Calculated properties

PET-OMat-S (machine-learned potential) predicts that the (001) Nb₃CN₂ surface (No. 71) (14.1 Å thick layer) has a surface energy per unit area of 1.6 J m-2.

EAM (force field) predicts that the (110) MoFe₄ surface (No. 87) (18.0 Å thick layer) has a surface energy per unit area of 1.8 J m-2.

hybrid DFT (HSE06) predicts that the (11-20) CoPdNi₂ surface (No. 156) (5.1 Å thick layer) (remark: doubtful: it includes the strain energy of another functional's geometry) has a surface energy per unit area of 1.5 J m-2.

SOGGA predicts that the (100) SrRh₂Ga₂ surface (No. 139) (8.6 Å thick layer) (remark: doubtful: it includes the strain energy of another functional's geometry) has a surface energy per unit area of 1.5 J m-2.

PET-OMat-S (machine-learned potential) predicts that the (010) YMoN₃ surface (No. 11) (5.4 Å thick layer) has a surface energy per unit area of 1.2 J m-2.

rMS-RPBEl gives the (111) iron surface (No. 225) (9.8 Å thick layer) (remark: doubtful) a surface energy per unit area of 2.4 J m-2. In experiments on Fe (Im-3m), the mean surface energy is 2.1 J/m² (generally measured just below the melting point).

r²SCAN+rVV10 predicts that the (010) surface of Sc6NiZn5 (Cmmm) (6.9 Å film) has a surface energy per unit area of 1.7 J m-2.

hybrid DFT (HSE06) predicts that the (110) NaCuC₂ surface (No. 123) (15.8 Å thick layer) has a surface energy per unit area of 0.2 J m-2.

DFT-PBEsol predicts that the (001) ordered CaIrGa₀.₅Al₀.₅ surface (No. 15) (8.3 Å thick layer) has a surface energy per unit area of 1.3 J m-2.

HISS predicts that the (110) surface of LiGaO2 (I-42d) (7.9 Å film) (remark: doubtful: it includes the strain energy of another functional's geometry) has a surface energy per unit area of 1.4 J m-2.

PET-OMat-S (machine-learned potential) gives the (11-20) BaTlAs surface (No. 156) (11.5 Å thick layer) a surface energy per unit area of 0.4 J m-2.

DFT (r2SCAN) predicts that the (100) FePd₃Cu surface (No. 63) (3.9 Å thick layer) has a surface energy per unit area of 1.8 J m-2.

DFT (r2SCAN) predicts that the (010) surface of BiGaSe3 (P21/m) (11.7 Å film) has a surface energy per unit area of 0.2 J m-2.

hybrid DFT (HSE06) predicts that the (100) Ta₂Mo surface (No. 12) (12.0 Å thick layer) (remark: doubtful: it includes the strain energy of another functional's geometry) has a surface energy per unit area of 3.3 J m-2.

PET-OMat-S (machine-learned potential) predicts that the (010) NiYb surface (No. 62) (11.7 Å thick layer) has a surface energy per unit area of 1.3 J m-2.

DFT (r2SCAN) gives the (010) surface of In2PSb (P21/m) (11.0 Å film) a surface energy per unit area of 0.4 J m-2.

DFT-PBEsol predicts that the (100) surface of Nb2PdSi2 (P4/mbm) (12.8 Å film) has a surface energy per unit area of 2.6 J m-2.

DFT (r2SCAN) predicts that the (11-20) CaPdZnGa surface (No. 160) (8.7 Å thick layer) has a surface energy per unit area of 1.1 J m-2.

DFT-PBEsol predicts that the (100) surface of Mg5In2Ga (I4/mmm) (11.1 Å film) has a surface energy per unit area of 0.7 J m-2.

hybrid DFT (HSE06) predicts that the (11-20) surface of CaYPt4In2 (P-6m2) (4.5 Å film) (remark: doubtful: it includes the strain energy of another functional's geometry) has a surface energy per unit area of 1.1 J m-2.

DFT (r2SCAN) gives the (110) CsKSiH₆ surface (No. 216) (11.4 Å thick layer) a surface energy per unit area of 0.2 J m-2.

DFT-PBEsol predicts that the (100) surface of Li2MgTiO4 (I-4m2) (4.0 Å film) has a surface energy per unit area of 0.7 J m-2.

DFT-PBEsol predicts that the (11-20) TiVInC surface (No. 186) (4.6 Å thick layer) has a surface energy per unit area of 2.3 J m-2.

r²SCAN+rVV10 predicts that the (010) surface of SrNi2ZnF8 (Cmmm) (10.5 Å film) has a surface energy per unit area of 0.6 J m-2.